{"compound": "Au5Se", "space_group": "P-62m", "method": "WC", "remark": "doubtful: it includes the strain energy of another functional's geometry", "formation enthalpy [eV/atom]": 0.13}
{"compound": "VTaCB", "space_group": "P-6m2", "method": "PBEsol", "average DOS within approximately ±0.2 eV of the Fermi level [states/eV per atom]": 0.339, "Fermi velocity averaged over the Fermi surface [10⁵ m/s]": 4.352, "polycrystalline shear modulus in the Voigt-Reuss-Hill approximation [GPa]": 77.71, "E_Hill [GPa]": 208.4, "elastic stiffness constant C11 [GPa]": 274.4, "elastic stiffness constant C12 [GPa]": 230.5}
{"compound": "Cs2LiAuF6", "space_group": "I4/mmm", "system": "+6.75% shear strain between [110] and [001]", "method": "rev-vdW-DF2", "calculated direct gap E_g,dir [eV]": 1.977}
{"compound": "K2MoOBr5", "space_group": "I4mm", "method": "MACE-MPA-0 (machine-learned potential)", "remark": "doubtful: it relaxed to a cell whose proportions differ from the given one's by over 8%", "lowest zone-centre optic mode frequency (negative when imaginary) [cm-1]": -38.05}
{"compound": "Ti4RhPd", "space_group": "P4/mmm", "system": "-1% biaxial strain in the (001) plane", "method": "HSE06", "lowest zone-centre optic mode frequency (negative when imaginary) [cm-1]": 96.70}
{"compound": "KLi2As", "space_group": "Pmmn", "method": "HSE06", "calculated direct gap E_g,dir [eV]": 1.379}
{"compound": "Cu2InAlS4", "space_group": "I-42m", "system": "-4.5% uniaxial strain along [001], other dimensions held", "method": "PET-OMAD-S (machine-learned potential)", "lowest zone-centre optic mode frequency (negative when imaginary) [cm-1]": 60.66}
{"compound": "Nb3W2Mo", "space_group": "P2/m", "system": "+2.25% uniaxial strain along [001], other dimensions held", "method": "PET-OMat-S (machine-learned potential)", "lowest zone-centre optic mode frequency (negative when imaginary) [cm-1]": 98.58}
{"compound": "RhPt5", "space_group": "C2/m", "method": "LDA", "remark": "doubtful: it includes the strain energy of another functional's geometry", "formation enthalpy [eV/atom]": 0.01}
{"compound": "AuGaSnS4", "space_group": "I-4", "method": "PBEsol", "remark": "without LO-TO splitting", "highest Γ-point phonon frequency [cm-1]": 346}
{"compound": "CsLi2AsBr6", "space_group": "R-3", "method": "PBEsol", "lowest zone-centre optic mode frequency (negative when imaginary) [cm-1]": 32.92, "mean electronic dielectric constant ε_∞": 3.565, "directionally averaged long-wavelength refractive index": 1.888, "birefringence (n_e − n_o)": -0.244}
{"compound": "Ta7Ir", "space_group": "Pm-3", "method": "r2SCAN", "atomic volume [A^3/atom]": 17.6}
{"compound": "NiAuIn4", "space_group": "P4/mmm", "method": "r2SCAN", "formation enthalpy [eV/atom]": -0.25}
{"compound": "NaSnGaF6", "space_group": "P3", "method": "r2SCAN+rVV10", "bulk modulus B_0 [GPa]": 33}
{"compound": "CGeSi6", "space_group": "Cm", "method": "PBEsol", "lowest zone-centre optic mode frequency (negative when imaginary) [cm-1]": 87.95}
{"compound": "MgCdSe2", "space_group": "P-4m2", "method": "HSE06", "calculated direct gap E_g,dir [eV]": 2.368}
{"compound": "cubic Hf3N4", "space_group": "I-43d", "method": "DD-r2SCANH", "calculated energy band gap [eV]": 1.88, "experiment": "band gap = 1.8 eV (cubic Th3P4 type, nearly direct; spectroscopy combined with theory, soft X-ray spectroscopy)"}
{"compound": "Ti5Mo3", "space_group": "Cmmm", "method": "r2SCAN", "room-temperature resistivity [μΩ cm]": 43.5}
{"compound": "chalcopyrite AgAlS2", "space_group": "I-42d", "system": "at 1 GPa", "method": "r2SCAN", "static dielectric constant": 7.5}
{"compound": "Sc3In3Al2N8", "space_group": "P2/m", "method": "r2SCAN", "remark": "doubtful", "direction-averaged hole mass m_h (harmonic mean) [m0]": 0.610}
{"compound": "Ba3SrCd2Sb4", "space_group": "Cm", "method": "SevenNet-0 (machine-learned potential)", "bulk modulus B_0 [GPa]": 31}
{"compound": "chalcopyrite CuBSe2", "system": "+1% biaxial strain in the (001) plane", "method": "r2SCAN+D3(BJ)", "strain energy [meV per atom]": 1.445, "average in-plane stress (σ_xx + σ_yy)/2 (tensile > 0) [GPa]": 1.367}
{"compound": "LaScV2O8", "space_group": "I-4m2", "method": "PBEsol", "atomic volume [A^3/atom]": 13.3}
{"compound": "AlZn", "space_group": "Cm", "system": "on the lattice of AlCu", "method": "BEEF-vdW", "average DOS within approximately ±0.2 eV of the Fermi level [states/eV per atom]": 0.338}
{"compound": "SrCu2Se2", "space_group": "I4/mmm", "method": "PET-MAD-S 1.6 (machine-learned potential)", "lowest zone-centre optic mode frequency (negative when imaginary) [cm-1]": 80.75}
{"compound": "Cd3Zn4Se7", "space_group": "R3", "method": "r2SCAN", "atomic volume [A^3/atom]": 25.2}
{"compound": "Cr3W5", "space_group": "Im-3m", "method": "PBEsol", "bulk modulus B_0 [GPa]": 305}
{"compound": "ZrWO4", "space_group": "Pc", "method": "PBEsol", "formation enthalpy [eV/atom]": -2.57}
{"compound": "Sr2Sb2O2S3", "space_group": "C2/m", "system": "+2.4% biaxial strain in the (001) plane", "method": "r2SCAN", "lowest zone-centre optic mode frequency (negative when imaginary) [cm-1]": -103.9, "mean electronic dielectric constant ε_∞": 7.778, "directionally averaged long-wavelength refractive index": 2.789}
{"compound": "Ga3AlN2P2", "space_group": "Cmm2", "method": "PBEsol", "atomic volume [A^3/atom]": 15.2}
{"compound": "HfRuCoAl", "space_group": "F-43m", "method": "HSE06", "calculated direct gap E_g,dir [eV]": 0.569, "polycrystalline shear modulus in the Voigt-Reuss-Hill approximation [GPa]": 133.6, "E_Hill [GPa]": 329.6, "elastic stiffness constant C11 [GPa]": 386.1, "elastic stiffness constant C12 [GPa]": 116.1, "elastic stiffness constant C44 [GPa]": 132.7}
{"compound": "Ba2SrCaAu", "space_group": "P4/mmm", "method": "PET-OMat-S (machine-learned potential)", "polycrystalline shear modulus in the Voigt-Reuss-Hill approximation [GPa]": 9.50, "E_Hill [GPa]": 24.06, "elastic stiffness constant C11 [GPa]": 35.40, "elastic stiffness constant C12 [GPa]": 5.01, "elastic stiffness constant C13 [GPa]": 10.64, "elastic stiffness constant C33 [GPa]": 30.71}